Calculated properties

At the PBE0-D3(BJ)/SMD//B3LYP-D4 with 12 explicit outer waters level, the aqueous equilibrium [Sc(H2O)7]³⁺ + Cl⁻ ⇌ [ScCl(H2O)5]²⁺ + 2 H2O (remark: the same calculation in ωB97M-V/SMD missed its lab check; the method's mean absolute error on like measurements is 3.3 log units) shows a log₁₀ K_bind (25 °C) of -0.5. According to ωB97M-V/SMD//B3LYP-D4 with 12 explicit outer waters plus a DLPNO-CCSD(T) correction found without them, the equilibrium in water between reactants [Au(C3H4N2)(H2O)]⁺ + C3H4N2 and products [Au(C3H4N2)2]⁺ + H2O (ligand, in any protonation state: imidazole) (remark: the same calculation in ωB97M-V/SMD missed its lab check; the method's mean absolute error on like measurements is 2.3 log units) has a log₁₀ K_bind (25 °C) of 11.4. At the ωB97M-V/C-PCM//B3LYP-D4 with no outer waters level, the aqueous equilibrium [Ag(C3H2O4)(H2O)2]⁻ + C3H2O4²⁻ ⇌ [Ag(C3H2O4)2]³⁻ + 2 H2O (ligand, in any protonation state: malonate) (remark: the same calculation in ωB97M-V/SMD missed its lab check) shows a log₁₀ K_bind (25 °C) of 4.0. According to LC-ωPBE-D3(BJ)/SMD//B3LYP-D4 with no outer waters, the complex formation equilibrium C2H3N3 + [Fe(C2H3N3)(H2O)5]²⁺ ⇌ [Fe(C2H3N3)2(H2O)4]²⁺ + H2O in aqueous medium (ligand, in any protonation state: 1,2,4-triazole) (remark: the same calculation in ωB97M-V/SMD missed its lab check; the method's mean absolute error on like measurements is 10.4 log units) has a log₁₀ K_bind (25 °C) of -1.7. According to LC-ωPBE-D3(BJ)/SMD//B3LYP-D4 with no outer waters, the formation of [Ir(C2H3N3)(OH)(H2O)4]²⁺ from [Ir(H2O)6]³⁺ and C2H2N3⁻ in aqueous solution with release of H2O (ligand, in any protonation state: 1,2,4-triazole) (remark: the same calculation in ωB97M-V/SMD missed its lab check; the method's mean absolute error on like measurements is 10.4 log units) has a log₁₀ K_bind (25 °C) of 29.8. According to LC-ωPBE-D3(BJ)/SMD//B3LYP-D4 with no outer waters, the complexation reaction [Co(C2H8N2)(H2O)4]³⁺ + C2H8N2 = [Co(C2H8N2)2(H2O)2]³⁺ + 2 H2O in water (ligand, in any protonation state: ethylenediamine) (remark: the same calculation in ωB97M-V/SMD missed its lab check; the method's mean absolute error on like measurements is 10.4 log units) has a log₁₀ K_bind (25 °C) of 28.0. At the LC-ωPBE-D3(BJ)/SMD//B3LYP-D4 with no outer waters level, the aqueous equilibrium [Ba(H2O)9]²⁺ + C5H7O2⁻ ⇌ [Ba(C5H7O2)(H2O)7]⁺ + 2 H2O (ligand, in any protonation state: acetylacetonate) (remark: the same calculation in ωB97M-V/SMD missed its lab check; the method's mean absolute error on like measurements is 10.4 log units) shows a log₁₀ K_bind (25 °C) of 5.0. At the ωB97M-V/SMD//B3LYP-D4 with no outer waters level, the reaction [HfF4(H2O)4] + F⁻ ⇌ [HfF5(H2O)2]⁻ + 2 H2O in aqueous solution (remark: this method missed its lab check; the method's mean absolute error on like measurements is 9.3 log units) shows a log₁₀ K_bind (25 °C) of 20.0 and a standard-state reaction Gibbs free energy (25 °C) of -114.0 kJ mol⁻¹. At the ωB97M-V/SMD//B3LYP-D4 with 12 explicit outer waters plus a DLPNO-CCSD(T) correction found without them level, the aqueous equilibrium [Ru(C2H4NO2)(H2O)4]⁺ + C2H4NO2⁻ ⇌ [Ru(C2H4NO2)2(H2O)2] + 2 H2O (ligand, in any protonation state: glycinate) (remark: the same calculation in ωB97M-V/SMD missed its lab check; the method's mean absolute error on like measurements is 2.3 log units) shows a log₁₀ K_bind (25 °C) of 13.0. At the LC-ωPBE-D3(BJ)/SMD//B3LYP-D4 with no outer waters level, the complex formation equilibrium NH2OH + [Cu(NH2OH)2(H2O)4]²⁺ ⇌ [Cu(NH2OH)3(H2O)3]²⁺ + H2O in aqueous medium (ligand, in any protonation state: hydroxylamine) (remark: the same calculation in ωB97M-V/SMD missed its lab check; the method's mean absolute error on like measurements is 10.4 log units) shows a log₁₀ K_bind (25 °C) of 3.8. At the ωB97M-V/C-PCM//B3LYP-D4 with no outer waters level, the reaction [Ce(H2O)8]³⁺ + C6H5O3⁻ ⇌ [Ce(C6H5O3)(H2O)6]²⁺ + 2 H2O in aqueous solution (ligand, in any protonation state: maltolate) (remark: the same calculation in ωB97M-V/SMD missed its lab check) shows a log₁₀ K_bind (25 °C) of 24.2. According to ωB97M-V/C-PCM//B3LYP-D4 with no outer waters, the binding of the H2PO4⁻ anion to [Ba(H2O)9]²⁺ yielding [Ba(H2PO4)(H2O)8]⁺ + H2O in water (ligand, in any protonation state: phosphate) (remark: the same calculation in ωB97M-V/SMD missed its lab check) has a log₁₀ K_bind (25 °C) of 1.7.